First-principles data

HSE06 run on GaN capped with Si3N4 on its polar surfaces, N atom (bonded to 3 Si at 1.69 to 2.08 Å; 2.3 Å from the defect's centre; 3.1 Å into the amorphous Si3N4 from the interface at the N face (000-1) of GaN) at interstitial H (charge -1; 1.0 Å into the amorphous Si3N4 from the interface at the N face (000-1) of GaN) in a stack (remark: one small model of the interface) finished: intrinsic-atomic-orbital (IAO) charge of N (ground state) = -1.12 e